Simulation summary

Formula, System, Method, Remark, Segregation energy from a substitutional site in bulk MoSi2 (negative if bound) (most stable site) [eV]
B on the Si site at the coincidence interface between tetragonal MoSi2(110) and N-terminated TaN(0001) in the WC structure, "areal solute density 1/0.71 nm⁻², commensurate 4:9 surface cells, θ = 0.1°, ε(TaN) = 2.8%, 2.5%", RPBE, "not checked against measurements; an idealized interface, with no sites tried inside the TaN", -0.97
aluminum substituted on an Mo site at the coincidence interface of tetragonal MoSi2(110) with TiN(001), "areal solute density 1/1.06 nm⁻², commensurate 6:12 surface cells, θ = 1.7°, ε(TiN) = 2.7%, -3.8%", r²SCAN, "not checked against measurements; an idealized interface, with no sites tried inside the TiN; a lower, rearranged form isn't counted", -2.22